Computed values

Na2YbCdSb2(010) surface (Pmc21), top layer Na, then Na / r2SCAN+rVV10 / work function 2.7 eV
Ru5Pt(0001) surface (P-62m), top layer Ru2Pt, then 3 Ru / r2SCAN / work function 5.2 eV
stibivanite-2O (VSb2O5), neutral missing vanadium atom (Va_{V}), V-rich / r2SCAN+U / change of net moment 1 μB
MgP2 (P43212), missing Mg atom (v_{Mg}) / r2SCAN with HSE06 band edges (remark: further charges may be stable) / transition level above valence band (0/-1) 0.83 eV / transition level below conduction band (0/-1) 1.32 eV / transition level above valence band (-1/-2) 1.30 eV / transition level below conduction band (-1/-2) 0.85 eV